{"compound": "TaN", "space_group": "P-62m, no. 189", "system": "Ti dissolved, chemical potentials bounded by the elemental phases or spontaneous vacancy formation, competing compounds not considered", "method": "RPBE on r2SCAN geometries", "remark": "not checked against measurements; may not be converged with the cell's size; this route is in doubt", "equilibrium interstitial diffusion activation energy Q in the Ta-rich limit, measured from its lowest-energy site [eV]": 10.43, "equilibrium interstitial diffusion activation energy Q in the N-rich limit, measured from its lowest-energy site [eV]": 12.40}
{"compound": "Ni2Si", "space_group": "Pnma", "system": "dissolved Rh, rich limits set by the pure elements or spontaneous vacancies, ignoring other compounds", "method": "RPBE on r2SCAN geometries", "remark": "not checked against measurements", "equilibrium interstitial diffusion activation energy Q in the Ni-rich limit, measured from its lowest-energy site [eV]": 4.15, "equilibrium interstitial diffusion activation energy Q in the Si-rich limit, measured from its lowest-energy site [eV]": 4.92}